Within r²SCAN+rVV10//rev-vdW-DF2, the reaction AlI3* + CuI* → AlI4* + Cu* on Al/Cu-terminated η2-CuAl(001) (axes b < c < a) (remark: the same calculation in rev-vdW-DF2 missed its lab check; only an estimate, as no saddle converged; further bonds break past the saddle) is found to have a reaction barrier referenced to the separately adsorbed reactants of 1.27 eV. Within binary-encounter-Bethe (BEB) theory on G0W0 levels//ωB97X-D3(BJ), gaseous AlH(OtBu) (name: (tert-butoxo)hydridoaluminium) (remark: this method missed its lab check) is found to have a peak electron-impact total ionization cross section (TICS) of 17.0 Å². Si-O bond breaking in the Al silicate model anion Si(OH)₃-OAl(OH)₃⁻ by OH⁻ in aqueous solution (extra explicit waters: 3, etchant: 1 M, mechanism: associative) was studied in ωB97M-V/C-PCM//B3LYP-D4 (remark: this method missed its lab check; continuum solvation is poor at so high a charge; includes the metal's uptake of water; the metal may hold too few waters; forms with a further bridge, which can be much lower, were left out), where its free energy of the product complex with respect to the isolated reactants at 25 °C equals 10.4 kJ/mol. an isolated neutral Lu–Ta atom pair (lowest-energy state found, separate α and β spatial orbitals) was studied in scalar-relativistic ωB97M-V (remark: unlike r2SCAN's), where its difference between the numbers of majority- and minority-spin electrons at 0.45 Å equals 2, its difference between the numbers of majority- and minority-spin electrons at 0.8 Å equals 0.00, its difference between the numbers of majority- and minority-spin electrons at 1.4 Å equals 2, its difference between the numbers of majority- and minority-spin electrons at 1.5 Å equals 2, its difference between the numbers of majority- and minority-spin electrons at 1.6 Å equals 2 and its difference between the numbers of majority- and minority-spin electrons at 1.8 Å equals 2. Within PBE0-D3(BJ) on r²SCAN+rVV10 geometries, the reaction Hf-O + HBr → Hf-Br + H-O of one molecule with one Hf-O bond in non-crystalline HfSiO₄ (one 1.99 Å bond chosen for a low-energy saddle point, first coordination shell 5 O around the attacked Hf and 1 Si + 1 Hf around the leaving O, whose bond angle is 109°) (remark: a learned potential made the glass) is found to have a calculated Eg(Γ) before the molecule arrives of 6.72 eV and a calculated Γ-point band gap of the supercell in the pre-reaction complex of 6.25 eV. Within rev-vdW-DF2//r²SCAN+rVV10, the reaction O(g) → O(surface) on TaN(100) slab (cubic polymorph), initially bare, with O surface coverage of 7.8 atoms per square nanometre (0.77 nm² surface cell) (remark: not checked against measurements; a rebuilt layer, which a real surface needn't reach; r2SCAN+rVV10's magnetism here may be an artefact; the starting surface has a lower form) is found to have an integral reaction energy at this coverage, averaged from zero coverage of -7.21 eV. An In atom (bonded to 6 O at 2.13 to 2.35 Å) in In-Ga-Zn oxide (amorphous, 4:1:1 metal atomic ratio) (quenched sample no. 7, free of defects) was studied in LAK on r²SCAN geometries (remark: such values missed their lab check, which had only other elements; a learned potential made the glass), where its C_Q (e²qQ/h) of ¹¹⁵In equals -121 MHz. diffusion of the pair of substitutional Co and a vacancy on Si sites in bulk C11b MoSi2 was studied in PBEsol (remark: not checked against measurements), where its Em equals 0.56 eV. Within ωB97X-D3(BJ), the gas-phase silylation reaction MoF₅ + SiHCl₃ → Mo(SiCl₃)F₄ + HF is found to have a length of the newly formed Mo–Si bond in the first product of 2.50 Å, a Mo-Si Mayer BO (bond formed, product 1) of 0.95, a Hirshfeld atomic charge of molybdenum in product 1 of 0.84 e, a new H–F bond length in the second product of 0.93 Å and a Mayer bond order of the new H-F bond in the second product of 0.97. Within PBEsol, antisite disorder in RuAl (space group Pm-3m) (long-range order parameter 0.91, where 1 is ordered and 0 random, begun with parallel moments) is found to have a mean absolute local magnetic moment of 0.03 μ_B and a maximum absolute atomic magnetic moment of 1.30 μ_B. a vacancy on the Si site near the interface of HfO₂/SiO₂ on Si₀.₇₅Ge₀.₂₅(001) pseudomorphic to Si (4.5 Å into the Si0.75Ge0.25 from interface 4, the lower (001) face of Si0.75Ge0.25 against SiO2, at a site bonded to 1 Ge + 3 Si, Fermi level at the VBM of Si0.75Ge0.25, against Si) was studied in HISS (remark: one site in one model; includes a wider rearrangement of the stack; not converged with the cell's size; not checked against measurements), where its formation energy of the +2 charge state equals 4.08 eV, its formation energy of the +1 charge state equals 3.78 eV, its formation energy of the -1 charge state equals 4.51 eV and its formation energy of the -2 charge state equals 5.57 eV. Within r2SCAN, a Zn atom (bonded to 4 O; 3.48 Å from the defect) at interstitial H (charge -1; as H on metal; nearest metals Zn at 1.5 Å, Zn at 1.8 Å, Zn at 1.9 Å, Zn at 2.9 Å and Zn at 3.4 Å) in amorphous In-Ga-Zn oxide (In:Ga:Zn = 2:1:3) (remark: such values missed their lab check; a learned potential made the glass; usually not the lowest form at this charge; includes a lasting rearrangement of the glass) is found to have a zinc-67 quadrupolar coupling C_Q of 25.6 MHz and an EFG tensor asymmetry of 0.63. Within HSE06//r²SCAN+rVV10, the removal of one surface atom as SiF4(g) on α-quartz SiO2(10-10) with 7.6 vicinal silanols per nm², after replacing 5.3 OH per nm² by F (1.31 nm² cell) (remark: not checked against measurements; an upper bound) is found to have a ΔE_removal at the most favorable site found, with any ligands drawn from the surface of 4.72 eV. A Zn atom (bonded to 4 O; 2.57 Å from the defect) at interstitial H (charge +1; as a hydroxyl; nearest metals Zn at 2.3 Å, Zn at 2.3 Å, Zn at 2.6 Å, Zn at 2.6 Å and Zn at 2.7 Å) in amorphous In-Zn oxide (In:Zn = 1:5) was studied in HSE06 on r²SCAN geometries (remark: such values missed their lab check; a learned potential made the glass; the sign means little, as η is near 1), where its zinc-67 quadrupolar coupling C_Q equals -23.5 MHz. Ge on Al's site next to N on O's site in α-Al2O3 (space group R-3c) (charge +1, spin 1/2, about C1 symmetry, nucleus: O with 4 Al at 1.85 to 1.99 Å, 2.73 Å from the atom with the most spin) was studied in DD-PBE0 on HSE06 geometries, where its isotropic ¹⁷O hyperfine constant A_iso equals -1.84 MHz, its A_dip(¹⁷O) (A∥ = A_iso + 2A_dip) equals -2.21 MHz, its quadrupolar coupling constant χ of oxygen-17 equals 2.44 MHz and its atomic spin population (Voronoi partitioning) equals 0.010 electrons. Ti on Hf's site next to interstitial N in monoclinic HfO2 (space group P21/c) (charge -1, on the O site with 3 Hf at 2.04 to 2.14 Å, atom: O with 1 N at 1.46 Å, 1 Ti at 1.95 Å and 2 Hf at 2.17 to 2.72 Å, part of the defect) was studied in r²SCAN ΔSCF (remark: such values missed their lab check), where its O 1s XPS chemical shift vs. the mean of all oxygen sites in the defect-free crystal equals 0.92 eV, its O 1s initial-state CLS vs. site-averaged O in the defect-free host equals 1.16 eV and its final-state relaxation contribution to the O 1s BE shift from the perfect-lattice O site average equals -0.24 eV. An ordered monolayer of the carboxylic acid C7H6O2 (R-COOH → RCOO* + H*, R = phenyl, H* on a surface anion) on bare tetragonal SrTiO3(001), SrO-ended (Γ = 2.2 molecules nm⁻², 2/cell) was studied in BEEF-vdW on rev-vdW-DF2 geometries (remark: not checked against measurements), where its ΔE_rxn per molecule (vs uncoated surface + gas, negative if favourable) equals -2.52 eV. a slab model of the monoclinic Hf₀.₅Zr₀.₅O₂ (-111) surface (P21/c, free-standing, 6 cation layers) (Hf and Zr in alternate planes, with 2 H2O taken up on each face, doped with 2 La for Hf and 1 O vacancy per 44 Å² cell, dopants in the middle layers) was studied in r²SCAN+rVV10 (remark: not checked against measurements; sensitive to the arrangement of H), where its average bond-vector distortion on doping, cation layer 1 counted from the higher-vacuum-level face of the undoped film equals 0.02 Å, its average bond-vector distortion on doping, cation layer 2 counted from the higher-vacuum-level face of the undoped film equals 0.04 Å, its average bond-vector distortion on doping, cation layer 3 counted from the higher-vacuum-level face of the undoped film equals 0.24 Å, its average bond-vector distortion on doping, cation layer 4 counted from the higher-vacuum-level face of the undoped film equals 0.64 Å, its average bond-vector distortion on doping, cation layer 5 counted from the higher-vacuum-level face of the undoped film equals 0.18 Å and its average bond-vector distortion on doping, cation layer 6 counted from the higher-vacuum-level face of the undoped film equals 0.10 Å. A C substitutional on N (C_N) in wurtzite AlN (orientationally averaged, 1×10²⁰ cm⁻³ defects in the +5 charge state, C displaced on relaxation into an interstitial–vacancy-like pair, without phonon–carrier scattering) was studied in r²SCAN + T-matrix and Boltzmann transport (remark: this method missed its lab check on dopants that give free carriers; the defect's scattering is probably a little low), where its lattice thermal conductivity at 300 K with defect scattering from force-constant changes only equals 97.3 W/mK. an O-substituted N dangling bond (two Si neighbours) near the Si₂N₂O/Si(001) interface (4.6 Å from interface 1 on the amorphous Si₂N₂O side) was studied in r2SCAN (remark: one site in one model; shallow levels aren't counted), where its single stable charge state over the full range of EF in the Si gap equals 0.00 e. a shorted metal-ferroelectric-metal structure of Pca2_1 ZrO₂(001) with Mo(110) as top and bottom electrodes (8 cation planes thick, bcc Mo strained to fit the film, abrupt single-domain model, polarization counted from cubic fluorite, with 1/2 F added for each outermost cation at its top interface, polarized toward the top interface) was studied in r²SCAN+rVV10 (remark: not checked against measurements), where its mid-film out-of-plane polarization as a fraction of the bulk value equals 101 %. Within ωB97M-V/SMD//B3LYP-D4, the transition state for hydrolysis of the Ge-Si bond of the Ge(SiH₃)(OH)₂-SiH₃ cluster model of SiGe in water (no further explicit waters, etchant at 1 mol/L, direct path with no adduct; at this point: Ge-O forms, Ge-Si breaks and H transfer) is found to have a Wiberg bond order between the central Ge and the leaving Si of 0.24, an intrinsic atomic orbital partial charge on the central germanium atom of 1.24 e, an IAO-derived partial atomic charge on the Si being displaced of -0.20 e and a forming-bond Ge–O Wiberg index of 0.45. Within r²SCAN+rVV10//rev-vdW-DF2, H₂O on Mo(110) with preadsorbed ethylbenzene (1.7 molecules/nm²) (1.75 nm² cell, PhEt: ethylbenzene) (remark: the same calculation in rev-vdW-DF2 missed its lab check on clean surfaces; the search may have missed a lower arrangement of the layer) is found to have an adsorbate binding energy (negative = attractive) of -0.65 eV. single Cs atom on freestanding h-BN monolayer with a 21.8° tilt grain boundary of pentagon-heptagon (5-7) pairs containing N-N bonds was studied in r²SCAN+rVV10 (remark: this method missed its lab check), where its adsorption energy at the most stable site, relative to the isolated atom (positive = bound) equals 0.54 eV, its energy at the penetration transition state, referenced to the free atom equals 9.26 eV, its E_f at the lowest-energy site (μ_Cs = bulk Cs) equals 0.24 eV, its transition-state energy for passing through the sheet, relative to bulk Cs equals 10.04 eV, its relative energy of the deepest site (zero: adatom on pristine sheet) equals -0.26 eV and its energy of the penetration transition state referenced to the adatom on the pristine sheet equals 9.54 eV. An In atom (bonded to 6 O; 3.48 Å from the defect) at an O vacancy holding one H (charge -1; as H on metal; the missing O was bonded to 2 In and 2 Ga; nearest metals In at 1.9 Å, Ga at 1.9 Å, Ga at 2.1 Å, In at 2.6 Å and Ga at 3.5 Å) in a-InGaO (In:Ga = 2:1) was studied in LAK on r²SCAN geometries (remark: such values missed their lab check, which had only other elements; a learned potential made the glass; metals trap two of the electrons, and in HSE06 such forms are almost never as stable as charge +1), where its C_Q (e²qQ/h) of ¹¹⁵In equals -249 MHz. Within r²SCAN ΔSCF on r²SCAN+rVV10 geometries, an N atom (in C12H31MoN4, which has no bond to the surface; bonded to H, 2 C and Mo) of reacted Mo(NtBu)2(NMe2)2 (turned into C12H31MoN4 (with H from the slab, with no bond to the surface)) on Ru(0001) surface with a monolayer of hydrogen adsorbed at fcc hollow sites (adsorbed at a surface density of 0.63 × 10¹⁴ per cm²) (remark: not checked against measurements; other products may be lower) is found to have an initial-state part of the N 1s shift (relative to N bonded to 2 C and Mo in gaseous Mo(NtBu)2(NMe2)2, after adding the adsorbate-free surface's work function) of 3.83 eV. the aqueous Si(SiH₃)₃-H + OH⁻ reaction (Si-H cleavage, Si cluster model) (extra explicit waters: 4, etchant: 1 M, mechanism: associative) was studied in ωB97M-V/SMD//B3LYP-D4 (remark: this method missed its lab check), where its Gibbs free energy barrier at 25 °C (largest rise from the reactants or any preceding minimum) equals 76.1 kJ/mol, its base-10 logarithm of the per-bond Eyring rate in s⁻¹ at 25 °C and an etchant concentration of 1 mol L⁻¹ equals -0.5 and its log_10 of the second-order transition-state theory rate constant per bond in M⁻¹ s⁻¹ (25 °C, dilute limit) equals -0.5. Within G0W0@ωB97X-D3(BJ)//ωB97X-D3(BJ), gaseous CuCl(CO) (name: carbonylchlorocopper) (remark: not checked against measurements) is found to have an EB of occupied level 7 (numbered from the HOMO, degenerate levels grouped) of 18.2 eV, an EB of occupied level 8 (numbered from the HOMO, degenerate levels grouped) of 21.1 eV, an EB of occupied level 9 (numbered from the HOMO, degenerate levels grouped) of 23.3 eV and an EB of occupied level 10 (numbered from the HOMO, degenerate levels grouped) of 37.3 eV. the oxidative addition Pt(PF₃)₃(g) + CH₃CH₂I(g) → Pt(C₂H₅)I(PF₃)₃(g) was studied in ωB97X-D3(BJ), where its Hirshfeld charge of Pt in the first reactant equals -0.03 e, its second reactant's reacting C–I bond length equals 2.13 Å, its C–I Mayer bond order in the second reactant (reacting bond) equals 1.03 and its Hirshfeld partial charge on C at the reaction site of the second reactant equals -0.08 e. the splitting of surface-bound SiH₂Cl₂ into surface-bound SiHCl₂ and one hydrogen adatom on the Si termination of C54-TiSi₂(111) precovered with CH₃ at an areal density of 10.3 nm⁻² (surface cell area 1.36 nm²) was studied in harmonic transition-state theory on rev-vdW-DF2 (remark: this method missed its lab check on clean surfaces' barriers; the surface itself rearranges; the layer rearranges into a lower form than its reference; an adsorbed state may be short-lived; the layer has a lower arrangement that the search missed; counts from the reactant's rearranged layer; may include a further rebuilding of the surface; the barrier may be too low, as DFT didn't follow the whole path), where its log10(kf/s⁻¹) at 200 °C equals -5.5, its log10(kf/s⁻¹) at 300 °C equals -2.4 and its log10(kf/s⁻¹) at 400 °C equals -0.2. Within transition-state theory on r²SCAN+rVV10, the reaction AlMe3 → AlMe2* + Me* (dissociative adsorption) on Ta(110) surface, no adsorbates or surface termination groups (1.23 nm² surface cell) (remark: this method missed its lab check on barriers; a barrierless path may exist; a lower path may exist) is found to have a log10 k (s⁻¹) for barrier crossing from the adsorbed state, 100 °C of 11.3, a log10 k (s⁻¹) for barrier crossing from the adsorbed state, 200 °C of 11.6, a log10 k (s⁻¹) for barrier crossing from the adsorbed state, 300 °C of 11.8 and a log10 k (s⁻¹) for barrier crossing from the adsorbed state, 400 °C of 12.0. An O atom (bonded to 2 Al at 1.82 to 1.91 Å, 1 In at 2.16 Å and 1 Zn at 2.18 Å; 2.5 Å from the defect's centre; 0.6 Å into the amorphous Al2O3 from the interface) at an O vacancy (charge +2; 0.4 Å into the amorphous Al2O3 from the interface) in a stack of a-Al₂O₃/a-In₃GaZn₂O₈ stack was studied in PBEsol ΔSCF on HSE06 geometries (remark: atoms' shifts narrowly missed their lab check; one small model of the interface; includes a wider rearrangement of the stack), where its ΔEB(O 1s) referenced to the average line position inside the a-Al₂O₃ layer without the defect equals 0.40 eV, its initial-state (IS) core-level shift ΔEIS of O 1s, with the mean binding energy inside the defect-free amorphous Al₂O₃ taken as zero equals 1.19 eV and its O 1s final-state shift, referenced to the mean peak position in the interior of the pristine amorphous Al₂O₃ equals -0.79 eV.